Simulation summary

When the etch step (*O)SiF3 + ClF3(g) → *OClF2 + SiF4(g) (ClF3 breaking the last Si-O back bond; once the site has reacted with 2 HF) on α-cristobalite SiO2(101) with 4.9 single silanols per nm² (1.63 nm² cell) is calculated with r²SCAN+rVV10 (remark: the saddle covers only a later part of the step), the ZPE correction to the activation energy from the adsorbed state is 0.00 eV and the change in zero-point energy from the separated reactants to the transition state is 0.03 eV. When the etch step (*Ge)GeBr3 + H2O(g) → *GeH + GeBr3(OH)(g) (H2O breaking the last Ge-Ge back bond) on Ge(111), with one H on each top Ge atom (1.25 nm² cell) is calculated with r²SCAN+rVV10, the ZPE correction to the activation energy from the adsorbed state is -0.05 eV, the change in zero-point energy from the separated reactants to the transition state is -0.01 eV, the ZPE(adsorbed reactant state) − ZPE(separated reactants) is 0.04 eV and the ΔE_ZPE (separated reactants → separated products) is -0.03 eV. When the reaction SiH4 → SiH3* + H* (dissociative adsorption) on bare monoclinic HfO2(-111) (1.31 nm² cell) is calculated with r²SCAN+rVV10, the zero-point energy correction to the activation barrier from the adsorbed state is -0.06 eV, the ZPE(TS) − ZPE(separated reactants) is 0.06 eV, the vibrational zero-point contribution to the adsorption energy ΔE_ads in the pre-reaction complex is 0.12 eV and the ZPE(product) − ZPE(separated reactants) is 0.07 eV. When the etch step (*Si)3SiBr + Cl(g) → Si-Cl-Si, with the radical bridging the two atoms whose bond has parted (Cl• breaking the Si-Si back bond) on Si(111) covered by 1 ML Br (one per top Si atom) (1.15 nm² supercell) is calculated with r²SCAN+rVV10 (remark: the gas has taken charge in one state, which semilocal DFT tends to put too low; the saddle covers only a later part of the step), the zero-point correction to the activation barrier from the adsorbed state is 0.00 eV.